baddeleyite (ZrO2), sulfur-on-oxygen substitution, at the 4e position, surrounded by 3 zirconium and 1 oxygen atoms averaging 2.21 Å away by DD-RSH-CAM -> displacement of S from the lattice site in charge state +4 1.97 angstrom